Computed values

Within LAK, a sheet of Hf₂TiS₅Se is found to have an electron affinity χ of 5.43 eV.
Within N12-SX, a (100)-oriented surface of CASN (P2₁, no. 4) (14.7-Å-thick slab) is found to have an electron affinity χ of 1.10 eV.
Within HSE06 hybrid DFT, a sheet of CaPS₃ is found to have an electron affinity χ of 3.76 eV.
A sheet of Ge₂SnF₈ (C2/m, no. 12) (layer number N = 1) was studied in HSE06 hybrid DFT, where its electron affinity χ equals 2.91 eV.
A (100)-oriented surface of FrAuI₂Cl (I4/mmm, no. 139) (16.2-Å-thick slab) was studied in HSE06 hybrid DFT, where its electron affinity χ equals 4.76 eV.
The (100) surface of TiGeO4 (I-4m2) (9.3 Å film) was studied in HSE06 hybrid DFT, where its electron affinity χ equals 3.84 eV.
A (010)-oriented surface of In₃Al₂N₃P₂ (Cm, no. 8) (7.2-Å-thick slab) was studied in GGA-PBEsol, where its electron affinity χ equals 4.29 eV.
Within GGA-PBEsol, a (100)-oriented surface of Sb₆S₂Te₇ (C2/m, no. 12) (8.3-Å-thick slab) is found to have an electron affinity χ of 4.26 eV.
The (100) surface of SrYSe2F (P4/nmm) (4.1 Å film) was studied in HISS, where its electron affinity χ equals 3.25 eV.
A sheet of silicon diselenide (P-4m2, no. 115) (layer number N = 1) was studied in rVV10, where its electron affinity χ equals 3.85 eV.
A (001)-oriented surface of strontium silver telluride SrAg₂Te₂ (C2/c, no. 15) (10.1-Å-thick slab) was studied in r2SCAN meta-GGA, where its electron affinity χ equals 3.02 eV.
Within MVS, a (001)-oriented surface of tin monosulfide (P4/nmm, no. 129) (11.5-Å-thick slab) is found to have an electron affinity χ of 3.51 eV. In the lab, SnS (Pnma) shows an electron affinity of 3.65 eV (single crystal, 300 K, XPS and IPES).
Within r2SCAN+D3(BJ)-ATM+SOC, a sheet of SnPtS2Se2 (Cm) (2 layers) (remark: doubtful) is found to have an electron affinity χ of 4.61 eV.
A sheet of Ge₂SeTe (Pmc2₁, no. 26) (layer number N = 1) was studied in r2SCAN+rVV10 (remark: doubtful), where its electron affinity χ equals 3.40 eV.
A (010) film of Ge₃O₄ (slab thickness of about 12 Å) was studied in vdW-DF-C09, where its electron affinity χ equals 4.15 eV.
Within r2SCAN meta-GGA, the (11-20) surface of RbLiSnCl6 (P312) (9.7 Å film) is found to have an electron affinity χ of 5.09 eV.
A (010)-oriented surface of cadmium mercury zinc selenide CdHgZnSe₃ (Cm, no. 8) (6.3-Å-thick slab) was studied in r2SCAN meta-GGA, where its electron affinity χ equals 4.14 eV.
The (101) surface of Ga2Te5 (I4/m) (5.1 Å film) was studied in r2SCAN meta-GGA, where its electron affinity χ equals 4.40 eV.
The (11-20) surface of K4ZnSb2 (R-3m) (5.9 Å film) was studied in r2SCAN+rVV10, where its electron affinity χ equals 1.33 eV.
A (010)-oriented surface of gallium tantalate (Pnc2, no. 30) (11.6-Å-thick slab) was studied in r2SCAN meta-GGA, where its electron affinity χ equals 4.44 eV.
A (010)-oriented surface of CdSbO₂Cl (P2₁/m, no. 11) (12.0-Å-thick slab) was studied in rev-vdW-DF2, where its electron affinity χ equals 3.74 eV.
Within r2SCAN meta-GGA, a (001)-oriented surface of scandium silver telluride ScAgTe₂ (P-42₁m, no. 113) (9.1-Å-thick slab) is found to have an electron affinity χ of 4.10 eV.
A (100)-oriented surface of potassium cadmium tin sulfide K₂CdSnS₄ (C2, no. 5) (7.1-Å-thick slab) was studied in mBEEF, where its electron affinity χ equals 3.59 eV.
The (110) surface of Lu2Zr2O7 (C2/m) (10.9 Å film) was studied in EV93, where its electron affinity χ equals 2.19 eV.
A sheet of ReSeTe was studied in SCAN+rVV10, where its electron affinity χ equals 3.85 eV.
The (11-20) surface of Li2Ba2SbBi (P-6m2) (4.9 Å film) was studied in TASK, where its electron affinity χ equals 0.59 eV.
Within HISS+SOC, a (100)-oriented surface of AgBiSF₂ (Cmcm, no. 63) (5.7-Å-thick slab) is found to have an electron affinity χ of 3.86 eV.
Within r2SCAN meta-GGA, a (100)-oriented surface of CaSbO₄ (P-1, no. 2) (15.4-Å-thick slab) is found to have an electron affinity χ of 4.08 eV.
Within HSE06 hybrid DFT, a (100)-oriented surface of SrGeV₂O₈ (C2/m, no. 12) (8.4-Å-thick slab) is found to have an electron affinity χ of 4.97 eV.
A sheet of zirconium tin sulfide ZrSn₂S₆ (P-31m, no. 162) (layer number N = 1) was studied in mTASK, where its electron affinity χ equals 5.34 eV.
Within EV93, a (100)-oriented surface of Li₂HgSiSe₄ (I-42m, no. 121) (11.4-Å-thick slab) is found to have an electron affinity χ of 3.27 eV.
Within rev-vdW-DF2, a sheet of Tl5InS4 (C2/m) (2 layers) is found to have an electron affinity χ of 4.07 eV.